{"formula": "Fe₂Ni₇", "sg": "P6̄2m, no. 189", "case": "-1.2% isotropic strain within the (101̄0) plane", "xc": "PBEsol+DMFT", "calculated band gap [eV]": 0.00}
{"formula": "Al₂As₄In₅N₃", "sg": "R3m, no. 160", "xc": "r²SCAN", "calculated band gap [eV]": 0.00}
{"formula": "AlLu₂NbO₇", "sg": "Cm, no. 8", "case": "+0.8% isotropic strain within the (001) plane", "xc": "HSE06@PBE", "calculated band gap [eV]": 6.13}
{"formula": "Hf4BN3", "sg": "Pm-3m", "xc": "HSE12s", "calculated band gap [eV]": 0.00}
{"formula": "GePt₄Si₂SnZr₄", "sg": "Pm, no. 6", "case": "uniaxial [001] strain of -1.2%", "xc": "evGW@r2SCAN", "calculated band gap [eV]": 1.53}
{"formula": "cubic Cl₃CsPb", "xc": "GGA-PBEsol", "calculated band gap [eV]": 1.84}
{"formula": "Fe7Pt9", "sg": "I4/mmm", "xc": "PBEsol+DMFT", "remark": "not the ground state", "calculated band gap [eV]": 0.00}
{"formula": "C₁₃H₆F₄O₄S", "sg": "P2₁2₁2₁, no. 19", "xc": "DD-RSH-CAM", "calculated band gap [eV]": 5.44}
{"formula": "SnSe2", "sg": "Fd-3m", "xc": "HSE", "calculated band gap [eV]": 1.02, "lab value": "SnSe2 (P-3m1): band gap = 1.02 eV"}
{"formula": "Sc6PtSe2", "sg": "P-62m", "case": "on the lattice of Sc6PtTe2", "xc": "r²SCAN", "calculated band gap [eV]": 0.00}
{"formula": "Co₃Ge", "sg": "P6₃/mmc, no. 194", "xc": "HSE", "calculated band gap [eV]": 0.00}
{"formula": "HfSi₈Zr₃", "sg": "Cm, no. 8", "case": "chemically ordered, Cm", "xc": "DFT-LDA", "calculated band gap [eV]": 0.00}
{"formula": "Ta2RhAuCo2Cd2", "sg": "P-4m2", "case": "+1% biaxial strain in the (110) plane", "xc": "PBEsol+DMFT", "calculated band gap [eV]": 0.00}
{"formula": "Co₄GaNi₃", "sg": "I4/mmm, no. 139", "case": "+0.5% isotropic strain within the (001) plane", "xc": "GGA-PBEsol", "calculated band gap [eV]": 0.00}
{"formula": "C₃₈H₄₀Cl₆N₆O₂S₂", "sg": "P1̄, no. 2", "case": "at 2 GPa", "xc": "DD-r2SCANH", "calculated band gap [eV]": 1.11}
{"formula": "RuPt2Ni2Al5", "sg": "P4mm", "xc": "WC", "calculated band gap [eV]": 0.00}